First-principles data

When Fe(IO3)3 (iron iodate) in P63 is calculated with DFT-r2SCAN, the first moment of the normalized iron partial phonon density of states is 237 cm^-1, the first moment of the normalized iodine partial phonon density of states is 188 cm^-1 and the first moment of the normalized oxygen partial phonon density of states is 411 cm^-1.
We ran DFT-r2SCAN on the Ru 3d core level of Ru2Si in Pnma (reference: ruthenium, in space group 194) and found that its Fermi-level-referenced binding energy (BE) is 279.49 eV, its BE shift is -0.51 eV, its core-level shift in the initial-state approximation is -0.59 eV and its core-level shift due to final-state effects is 0.08 eV.